Crystal  Symmetry  experimental value  Functional  Computed E$_{gap}$ [eV]
ZnSn$_3$O$_7$  P$\bar{1}$  -  DFT-r2SCAN  1.8
Li$_{16}$Zn$_8$Al$_{16}$Se$_{39}$  P1  -  DFT-HSE06  3.1
Cs6CdCl8  Fm-3m  -  r2SCAN+rVV10  4.4
SrAg3F6  Cmmm  -  DFT-HSE06  1.4
KTlGa$_2$S$_4$  C2/c  -  DFT-HSE06  3.4
ZnB2O4  I-42d  -  DFT-HSE06  5.7
Sr$_2$P$_7$I  P2$_1$3  -  DFT-HSE06  2.8
YN  F$\bar{4}$3m  YN (Fm-3m): band gap 1.5 eV  DFT-r2SCAN  2.5
Li$_8$PbCd$_4$Sn$_3$Te$_{16}$  Pm  -  DFT-HSE06  1.2
trigonal RbK3Cu12Se8  #164  -  DFT-r2SCAN  1.4
CsZnAsO4  P21/c  -  DFT-r2SCAN  3.8
ordered Ga$_{0.5}$Al$_{0.5}$Te  P$\bar{1}$  -  DFT-HSE06  2.0